Calculated properties

1. CaSc2Ir3 [P4/mmm]: DFT-r2SCAN ρ 11.17 g/cm³, average nearest-neighbor distance ⟨d_NN⟩ 2.779 Å, a-axis length 3.237 Å, unit cell dimension c 10.02 Å, average first-shell bond length around the Ir site 2.983 Å